DFT results

Calculations on Ca3MnFe2O8 (#4) with r2SCAN+U yield a nearest neighbours (Fe–O) of 1.85 Å, a nearest neighbours (Mn–O) of 1.85 Å and a nearest neighbours (Ca–O) of 2.29 Å.

With r2SCAN, we obtain for PbCu3TeO7 (#62) a nearest neighbours (Cu–O) of 1.87 Å, a nearest neighbours (Te–O) of 1.88 Å and a nearest neighbours (Pb–O) of 2.43 Å.